bixbyite In2O3 in #206, Mn(In) defect, charge 0, spin 2, on the In site with 6 O at a mean 2.19 Å, about C2 symmetry, nucleus: In with 6 O at 2.13 to 2.25 Å, 3.31 Å from the atom with the most spin, mean of 2 alike by DD-PBE0 on HSE06 geometries -> quadrupole coupling eQVzz/h of ¹¹⁵In 107 MHz, net spin on the atom (in its Voronoi cell) 0.005 electrons